First-principles data

Crystal; Space group; Case; Functional; Remark; Isotropic ²⁷Al HFCC [MHz]; b(²⁷Al) = (A∥ − A_iso)/2 [MHz]
α-alumina; #167; N_{O}–Si_{Al} center, charge -1, spin 1/2, about C1 symmetry, nucleus: Al with 6 O at 1.84 to 1.97 Å, 3.34 Å from the atom with the most spin; DFT-HSE06; "this charge is never the stable one; the isotropic part lacks core polarization"; 21.9; 1.29
wurtzite aluminum nitride; -; Cr_{Al}, charge +1, spin 1, about C3v symmetry, nucleus: Al with 4 N at 1.88 to 1.92 Å, 4.95 Å from the atom with the most spin; DD-PBE0 on HSE06 geometries; the isotropic part lacks core polarization; 0.18; 0.16